r²SCAN gives an O atom (bonded to 2 Ga and 1 Zn; 3.53 Å from the defect) at interstitial H (charge -1; as a hydroxyl; nearest metals Ga at 2.3 Å, Zn at 2.6 Å, Ga at 2.7 Å, Ga at 3.0 Å and In at 3.6 Å) in low-density amorphous InGaZnO4 (5.24 g/cm³) (remark: such values missed their lab check; a learned potential made the glass; metals trap two of the electrons, and in HSE06 such forms are almost never as stable as charge +1) a ¹⁷O quadrupolar coupling constant C_Q of 5.26 MHz and a quadrupole asymmetry parameter η of 0.87.
RPBE//r2SCAN+rVV10 predicts that the etch step (*C)3Si(OH) + HF(g) + H2O(g) → (*C)3SiF + H2O(g) + H2O(g) (HF replacing OH, with H2O as the proton's relay) on OH-functionalized (0001) surface of 4H-SiC (one Si–OH bond per top Si atom) (0.98 nm² surface cell) (remark: not checked against measurements; on the hexagonally stacked one of this polytype's two terraces) has a coadsorption energy E_coads of both reactant molecules (negative = bound) of -0.38 eV, an overall reaction energy (isolated reactants to isolated products) of -0.29 eV, a ΔE (separated reactants → adsorbed products) of -0.64 eV and a ΔE_des for removal of both gas-phase products of 0.35 eV.
r2SCAN+rVV10 gives the P21/c monoclinic phase of ZrO2 with Al dopants on 12.5% of cation sites and Mo co-dopants on 6.25% (relaxed lattice parameters and positions (zero stress), one Zr26Al4Mo2O64 SQS, no configurational averaging) (remark: not checked against measurements; the monoclinic phase is strongly distorted) an ε∞ (mean) of 4.88.
PBE0-D3(BJ)//ωB97X-D3(BJ) gives the gas-phase dissociative ionization e⁻ + ZrCpBr → ZrBr + Cp⁺ + 2 e⁻ (remark: not checked against measurements; a ground state's spin is unsure) a 0 K thermochemical threshold energy of 13.17 eV.